Task: estimate the r2SCAN result for Sc2PdPt in P4/mmm.
Answer: heat of formation -1.1 eV per atom

Task: estimate the PBEsol result for S3Se2SnTeZn5 in Cm.
Answer: heat of formation -0.5 eV per atom

Task: estimate the r2SCAN result for gold(II) sulfate in I-4 (remark: doubtful).
Answer: heat of formation -0.8 eV per atom

Q: What does MS-PBEl give for C2Ge5Si5 in Cm (remark: doubtful: it includes the strain energy of another functional's geometry)?
A: The heat of formation is 0.4 eV per atom.

Task: estimate the HSE06 result for GeNb4Si3W2 in Cm (remark: doubtful: it includes the strain energy of another functional's geometry).
Answer: heat of formation -0.5 eV per atom

Task: estimate the WC result for NbPt2 in Fd-3m (remark: doubtful: it includes the strain energy of another functional's geometry).
Answer: heat of formation -0.3 eV per atom

Task: estimate the PBEsol result for La2O2Sc in I4/mmm.
Answer: heat of formation -2.0 eV per atom

Task: estimate the r2SCAN result for Hg2SSe in R3m (R3m order with 12% unlike pairs).
Answer: heat of formation -0.2 eV per atom

Q: What does HSE06 give for SiTa8 in I4/mmm?
A: The heat of formation is -0.1 eV per atom.

Q: What does PBEsol give for B2FeMo in Pnma?
A: The heat of formation is -0.4 eV per atom.

Q: What does rev-vdW-DF2 give for AlB4As3P2 in Fmm2?
A: The heat of formation is 0.3 eV per atom.

Task: estimate the rSCAN result for AgNbPd in I4mm.
Answer: heat of formation 0.0 eV per atom